r²SCAN+rVV10 gives the band of the O-C stretch of CH bonded to two C and O (mixed with the Si-O stretch of OH bonded to Si; the lower in wavenumber of 2 such; one mode per cell) at the reacting site after the step O-SiMe3* + [AlMe2(OiPr)]2 → O-Al2Me3(OiPr)2* + SiMe4 (earlier: SiMe3(NMe2) binds at O-H and loses NMe2 as HNMe2) on α-cristobalite SiO2(101) with 4.9 single silanols per nm² (1.6 nm² cell) (remark: not checked against measurements; the product may have lower forms) an out-of-plane IR intensity per cell of 3.8 km/mol.